First-principles data

| Formula | Symmetry | System | Theory | Resistivity from phonons at 300 K (in the basal plane) [μΩ cm] | Resistivity from phonons at 300 K (along c) [μΩ cm] | Electron-phonon coupling constant λ | Electrons' mean free path at 300 K [nm] |
|---|---|---|---|---|---|---|---|
| Zr2AlC | P6_3/mmc | in the unit cell of Ta2AlC | DFT (PBEsol) | 35.33 | 70.69 | 0.985 | 3.474 |
| Ni2CuAl4 | I4/mmm | - | r2SCAN meta-GGA | 7.426 | 7.919 | 0.282 | 14.55 |
| LiRh6Si4 | P-6m2 | - | r2SCAN meta-GGA | 36.99 | 19.88 | 0.194 | 10.28 |
| Ir3InAl2 | P4/mmm | - | r2SCAN meta-GGA | 5.003 | 6.093 | 0.193 | 36.72 |